First-principles data

Q: What does HSE give for a tungsten dopant on a tantalum site (site 4 of 4) in C3 Cr2 Ta4 [P3m1] (on 1 of 16 sublattice sites)?
A: The substitution energy E_sub is 0.88 eV.

Q: What does MACE-MPA-0 (machine-learned potential) give for a zirconium dopant on a hafnium site in Hf4 Mn1 [I4/m] (on 1 of 20 sublattice sites)?
A: The substitution energy E_sub is 0.05 eV.